Calculated properties

SrAg2GeS4 (I222); r2SCAN (remark: signs depend on the cell's orientation); piezoelectric strain coefficient (d14): -8.9 pC/N; piezoelectric strain coefficient (d25): -1.1 pC/N; piezoelectric strain coefficient (d36): -5.1 pC/N
RbSbB2O6 (Cc); r2SCAN (remark: signs depend on the cell's orientation); piezoelectric strain coefficient (d31): -0.4 pC/N; piezoelectric strain coefficient (d32): -1.8 pC/N; piezoelectric strain coefficient (d33): 2.0 pC/N; piezoelectric strain coefficient (d35): 1.5 pC/N
Bi2MgHfO6 (R3); r2SCAN (remark: signs depend on the cell's orientation); piezoelectric strain coefficient (d11): -10.5 pC/N; piezoelectric strain coefficient (d14): 22.6 pC/N; piezoelectric strain coefficient (d15): 174 pC/N; piezoelectric strain coefficient (d22): 67.5 pC/N; piezoelectric strain coefficient (d31): 8.5 pC/N; piezoelectric strain coefficient (d33): 16.0 pC/N
Sc2Zr8O19 (P-4m2); r2SCAN (remark: signs depend on the cell's orientation); piezoelectric strain coefficient (d15): -19.1 pC/N; piezoelectric strain coefficient (d31): 0.2 pC/N
4H-aluminum nitride; r2SCAN (remark: signs depend on the cell's orientation); piezoelectric strain coefficient (d15): 2.5 pC/N; piezoelectric strain coefficient (d31): 1.2 pC/N; piezoelectric strain coefficient (d33): -2.8 pC/N
O9 Sr3 V2 Zr1 (C2, monoclinic); r2SCAN+U and HSE06 (remark: signs depend on the cell's orientation); piezoelectric strain coefficient (d14): -15.3 pC/N; piezoelectric strain coefficient (d16): -8.8 pC/N; piezoelectric strain coefficient (d21): -1.3 pC/N; piezoelectric strain coefficient (d22): -4.5 pC/N; piezoelectric strain coefficient (d23): -0.7 pC/N; piezoelectric strain coefficient (d25): -7.5 pC/N
BaMnIrO6 (P312); r2SCAN+U and HSE06 (remark: signs depend on the cell's orientation); piezoelectric strain coefficient (d14): -5.0 pC/N; piezoelectric strain coefficient (d22): -0.2 pC/N
Nb2Ru3Ge2 (R3m); r2SCAN (remark: signs depend on the cell's orientation); piezoelectric strain coefficient (d15): -1.9 pC/N; piezoelectric strain coefficient (d22): 2.5 pC/N; piezoelectric strain coefficient (d31): -0.4 pC/N; piezoelectric strain coefficient (d33): 1.5 pC/N
Ca1 O6 Sc2 Zr1 (R3, rhombohedral); r2SCAN (remark: signs depend on the cell's orientation); piezoelectric strain coefficient (d11): -1.8 pC/N; piezoelectric strain coefficient (d14): 1.1 pC/N; piezoelectric strain coefficient (d15): 2.9 pC/N; piezoelectric strain coefficient (d22): 0.4 pC/N; piezoelectric strain coefficient (d31): -0.7 pC/N; piezoelectric strain coefficient (d33): 4.5 pC/N
Ga1 In1 Se1 Te1 (P3m1, trigonal); r2SCAN+rVV10 and r2SCAN (remark: signs depend on the cell's orientation); piezoelectric strain coefficient (d15): 12.5 pC/N; piezoelectric strain coefficient (d22): 8.0 pC/N; piezoelectric strain coefficient (d31): -4.2 pC/N; piezoelectric strain coefficient (d33): 8.0 pC/N
In1 Mn1 O6 Te1 (Pc, monoclinic); r2SCAN+U and HSE06 (remark: signs depend on the cell's orientation); piezoelectric strain coefficient (d11): -0.6 pC/N; piezoelectric strain coefficient (d12): 1.1 pC/N; piezoelectric strain coefficient (d13): -0.7 pC/N; piezoelectric strain coefficient (d15): -1.9 pC/N; piezoelectric strain coefficient (d24): -2.0 pC/N; piezoelectric strain coefficient (d26): -2.9 pC/N
O6 Sn1 Sr1 Te1 (P312, trigonal); r2SCAN (remark: signs depend on the cell's orientation); piezoelectric strain coefficient (d14): -0.1 pC/N; piezoelectric strain coefficient (d22): 1.4 pC/N
KBrO3 (R3m); r2SCAN (remark: signs depend on the cell's orientation); piezoelectric strain coefficient (d15): -24.2 pC/N; piezoelectric strain coefficient (d22): -1.4 pC/N; piezoelectric strain coefficient (d31): 6.2 pC/N; piezoelectric strain coefficient (d33): -44.7 pC/N